DFT results

Compound & Symmetry & Case & Functional & Result \\
\hline
AgInGeS4 & I-4 & P substituting for S, 1 in 20 & DFT-LDA & calculated E$_{LUMO}$ − E$_{HOMO}$ 0.367 eV \\
Zr5ZnSb3 & P63/mcm & Li substituting for Zn, 1 in 4 & r2SCAN meta-GGA & ΔE$_{sub}$ 1.14 eV \\